Calculated properties

| Crystal | Space group | Theory | Remark | Formation energy [eV per atom] | observed |
|---|---|---|---|---|---|
| In4Ca2Si3Ge | #8 | PBEsol | - | -0.19 | - |
| GaKS3 | #36 | LDA | - | -0.53 | - |
| Ta2K3PO9 | #164 | MACE-MPA-0 (machine-learned potential) | - | -2.45 | - |
| Ga2BaB2O7 | #155 | SevenNet-0+D3(BJ) (machine-learned potential) | - | -2.39 | - |
| SnZnMg | #186 | MS1 | doubtful: it includes the strain energy of another functional's geometry | -0.11 | - |
| SrB2C2 | #127 | MACE-MPA-0 (machine-learned potential) | - | -0.33 | - |
| Zr3SeS5 | R3 | r2SCAN | doubtful: it includes the strain energy of another functional's geometry | -1.78 | - |
| Hf4TiS6Se4 | P3m1 | r²SCAN+D3(BJ)-ATM | - | -1.69 | - |
| RhTa | #123 | SG4 | - | -0.48 | - |
| CaBaSb | #129 | SOGGA | - | -0.84 | - |
| A15 AuV3 | #223 | r2SCAN | - | -0.07 | - |
| Ag2GeSSe2 | #44 | PET-MAD-S 1.6 (machine-learned potential) | - | -0.23 | - |
| V2TiSi2C5 | #156 | PBEsol | - | -0.01 | - |
| Cd2Pb4Se5S | #12 | SevenNet-0 (machine-learned potential) | - | -0.54 | - |
| LiNaS | #131 | PBEsol | - | -1.14 | - |
| TaHfCa2N4 | #10 | HSE06 | - | -1.45 | - |
| SnAgBa | #194 | r²SCAN+SOC | - | -0.53 | - |
| Ga2ZnCuSr | #119 | vdW-DF-cx | - | -0.37 | - |
| Mo5Ta3 | #99 | TM | doubtful: it includes the strain energy of another functional's geometry | -0.13 | - |
| Pb2ZrTiO6 | Pm | PBEsol | - | -2.39 | - |
| Ga2Al2PBi3 | Amm2 | r²SCAN+D4 | - | -0.06 | - |
| RhLaH6 | #166 | r2SCAN | - | -0.54 | - |
| Sn4SSeTe2 | #166 | PBEsol | - | -0.37 | - |
| RuTi3CN3 | #99 | PET-MAD-S 1.6 (machine-learned potential) | - | -1.18 | - |
| Co3Fe3TiTa2Si3 | #44 | PBEsol | - | -0.56 | - |
| SrLiAs | #187 | LDA | - | -0.99 | - |
| Ti3S | #167 | mBEEF | - | -0.59 | - |
| Bi2Se3 | #164 | rev-vdW-DF2 | - | -0.38 | Bi2Se3 (R-3m): formation enthalpy = -33.45 kcal/mol (298 K, thermochemical measurement) |
| AlInMgS4 | #82 | PBEsol | - | -1.01 | - |
| Pt2PdTe3Se3 | #146 | r2SCAN | - | -0.39 | - |
| Mo2CaBaO8 | #82 | LDA | - | -2.86 | - |
| AlIn3N4 | P-43m | r2SCAN | - | -0.43 | - |